Zr-Pt-Au-Al compound Zr3Pt2AuAl3 (P-62m), (10-10) surface, thickness t = 11.8 Å / PBEsol / electron work function: 3.78 eV
rhombohedral perovskite LaCuO3, aluminum on the copper site, site fraction 1/8 / PBEsol+DMFT / largest screened d-shell local moment in the paramagnetic phase: 0.368 μB / largest instantaneous d-electron local moment: 0.982 μB
(100)-oriented Al5PAsSb3 surface (Imm2), thickness t = 8.4 Å / PET-MAD-S 1.6 (machine-learned potential) / surface energy per unit area: 0.70 J m-2
Fe3Pt4Ni (Pmma), Mn substituting for Fe (site 2 of 3), 1 in 12 / r2SCAN (remark: doubtful: the cells may differ in a second way, such as a distortion that only some of them made, so their differences needn't come from the stated change) / lattice parameter a: 8.722 Å / lattice parameter b: 5.499 Å / unit-cell edge length c: 4.597 Å / average of the 12 shortest interatomic distances from the doping site: 2.726 Å / relative variation of the volume per atom: 0.511 %
titanium vanadium germanide Ti2VGe2 (P4/mbm), (100) surface, thickness t = 6.5 Å / r2SCAN+D3(BJ)-ATM / electron work function: 4.03 eV
scandium gallium aluminum nitride Sc2Ga3AlN6 (C2/m), (100) surface, thickness t = 9.1 Å / mBEEF (remark: doubtful: it includes the strain energy of another functional's geometry) / surface energy per unit area: 2.10 J m-2
yttrium indium oxide Y3InO (P63/mmc), neutral indium vacancy, 30-atom supercell / HSE06 / density of states within about 0.4 eV of the Fermi energy: 0.842 states/eV per atom
Zr-Pd-Ag compound ZrPdAg (I4mm), (100) surface, thickness t = 8.7 Å / PBEsol / density of states within about 0.2 eV of the Fermi energy: 0.933 states/eV per atom